Simulation summary

## beta-molybdenum diboride in R3̄m, #166, Ru_Mo center, 1 in every 8 substituted
DFT-PBEsol results
density of states N(E) averaged over approximately E_F ± 0.4 eV: 0.282 states/eV per atom

## hexagonal Mg₁₄GaSn in P6̄m2, #187, V_Mg⁰ center (next to 12 Mg), 32-atom host supercell
DFT-HSE06 results
density of states N(E) averaged over approximately E_F ± 0.4 eV: 0.375 states/eV per atom

## Ca2Pd3AuSi4 in P-4m2, In substituting for Au, 1 in 4
DFT-PBEsol results
density of states N(E) averaged over approximately E_F ± 0.4 eV: 0.446 states/eV per atom

## In3Al5P6Sb2 in Cm, neutral Cu interstitial, 48-atom cell
DFT-HSE06 results
remark: doubtful: a label or description may not fit the structure that was computed
density of states N(E) averaged over approximately E_F ± 0.4 eV: 0.049 states/eV per atom

## trigonal HfPd₃Ga₂ in P3̄m1, #164
HSEsol results
density of states N(E) averaged over approximately E_F ± 0.4 eV: 0.345 states/eV per atom

## trigonal Mo₃VS₅Se₃ in P3m1, #156, v_S⁰ center (site 2 of 5), 36-atom host supercell
r²SCAN+D3(BJ) results
density of states N(E) averaged over approximately E_F ± 0.4 eV: 0.167 states/eV per atom
spin polarisation near the Fermi level: -30.31 %
total magnetization of the cell: 2.855 Bohr magnetons
maximum site-projected spin moment: 0.954 Bohr magnetons

## monoclinic ZrTaSn₂Se₈ in P2/m, #10, V_Sn⁰ center, 36-atom host supercell
r²SCAN+D3(BJ)+SOC results
remark: doubtful: the cell, or its vacuum, may be too small for this result
density of states N(E) averaged over approximately E_F ± 0.4 eV: 0.202 states/eV per atom

## monoclinic Sn₃Ge₁₃ in Cm, #8, V_Sn⁰ center (site 1 of 3), 48-atom host supercell
DFT-HSE06 results
density of states N(E) averaged over approximately E_F ± 0.4 eV: 0.123 states/eV per atom

## SnP2 in Pa-3
WC results
density of states N(E) averaged over approximately E_F ± 0.4 eV: 0.246 states/eV per atom

## tetragonal Nb₈Mn in I4/mmm, #139
DFT-PBEsol results
density of states N(E) averaged over approximately E_F ± 0.4 eV: 1.113 states/eV per atom

## Hf2Pt9Sb in P4/mmm, V substituting for Hf, 1 in 4
r²SCAN+D3(BJ)-ATM results
density of states N(E) averaged over approximately E_F ± 0.4 eV: 0.437 states/eV per atom
spin polarisation near the Fermi level: 17.98 %
total magnetization of the cell: 2.119 Bohr magnetons
maximum site-projected spin moment: 1.968 Bohr magnetons

## tetragonal Nb₈MoRh₇ in I4mm, #107, middle pair
DFT-r2SCAN results
remark: doubtful: this method may have relaxed the cell to another structure than the given one
density of states N(E) averaged over approximately E_F ± 0.4 eV: 0.863 states/eV per atom
E(pair) − E(isolated defects): -0.294 eV

## orthorhombic Sr₂PdAuIn₄ in Amm2, #38
SCAN+rVV10 results
density of states N(E) averaged over approximately E_F ± 0.4 eV: 0.380 states/eV per atom

## In3S4 in I41/amd
rev-vdW-DF2 results
density of states N(E) averaged over approximately E_F ± 0.4 eV: 0.329 states/eV per atom

## Pd2AuIn in P4/mmm
DFT-PBEsol results
density of states N(E) averaged over approximately E_F ± 0.4 eV: 0.224 states/eV per atom

## hexagonal Ba₄MgAg₂ in P6₃/mmc, #194, Cu_Ag center, 1 in every 12 substituted
DFT-HSE06 results
density of states N(E) averaged over approximately E_F ± 0.4 eV: 0.830 states/eV per atom

## orthorhombic Ba₃Ge₂Si₂ in Immm, #71, V_Si⁰ center, 35-atom host supercell
DFT-HSE06 results
density of states N(E) averaged over approximately E_F ± 0.4 eV: 0.339 states/eV per atom

## tetragonal Au₁₂Ag₃Al in P4/mmm, #123, In_Au center (site 2 of 5), 1 in every 24 substituted
r²SCAN+D3(BJ) results
density of states N(E) averaged over approximately E_F ± 0.4 eV: 0.272 states/eV per atom

## trigonal Sc₃Ir₂NiSn₃ in P31m, #157
BEEF-vdW results
density of states N(E) averaged over approximately E_F ± 0.4 eV: 0.374 states/eV per atom

## cubic Ta₂CrFe in Fm3̄m, #225, V_Cr⁰ center, 32-atom host supercell
optB86b-vdW results
density of states N(E) averaged over approximately E_F ± 0.4 eV: 0.671 states/eV per atom

## monoclinic Ta₈Nb₂C₇S in Cc, #9, well-separated dopants
DFT-r2SCAN results
density of states N(E) averaged over approximately E_F ± 0.4 eV: 0.344 states/eV per atom
E(pair) − E(isolated defects): -0.382 eV

## Co3Cu4Al in P3m1, Pt substituting for Co (site 2 of 3), 16.7% Pt
TASK results
density of states N(E) averaged over approximately E_F ± 0.4 eV: 0.546 states/eV per atom
spin polarisation near the Fermi level: -52.14 %
total magnetization of the cell: 9.613 Bohr magnetons
maximum site-projected spin moment: 2.048 Bohr magnetons

## cubic MgCu₄Bi in F4̄3m, #216, Sn_Bi center, 1 in every 4 substituted
optB88-vdW results
density of states N(E) averaged over approximately E_F ± 0.4 eV: 0.297 states/eV per atom

## TiAl3-type TaPd₃, Nb_Ta center, 1 in every 9 substituted
vdW-DF3-opt2 results
density of states N(E) averaged over approximately E_F ± 0.4 eV: 0.417 states/eV per atom